Calculated properties

* clean Ru(0001), surface Ru atom (bonded to 9 Ru, and to O of the adsorbate; level with the adsorbate-free surface's top heavy atom) beside reacted AlMe2(OiPr) (split into C4H10AlO (on Ru) and CH3 (on Ru)), coverage 0.99 per nm²: PBEsol ΔSCF on r2SCAN+rVV10 geometries (remark: its lab check passed, but had no case like this; other products may be lower) Ru 3d5/2 BE (vs. E<sub>F</sub>, one-point calibration to experiment) 279.95 eV, Ru 3d5/2 core-level shift with respect to the substrate line -0.05 eV